DFT results

According to DD-r2SCAN, a substitutional chlorine impurity at the carbon site complexed with a substitutional gallium impurity at the silicon site in 4H-silicon carbide (in its lowest form at each charge) (remark: not checked against measurements) has a relaxation volume ΔV_rel of the +1 charge state, Fermi energy at the valence band edge of 14.6 Å³, a relaxation volume (charge state +1, electron reservoir at the CBM) of 15.0 Å³, a formation energy shift per percent of tensile biaxial (001) strain, q = +1, at EF = EV of -470 meV/%, a strain derivative of the defect formation energy for uniaxial stress along [100] (tensile strain positive), charge state +1, EF at the VBM, minimum over defect orientations of -195 meV/% and a strain coefficient of the formation energy (tension positive) for uniaxial loading along [100] with free lateral relaxation, most positive over orientations, charge +1, Fermi level at EV of -172 meV/%.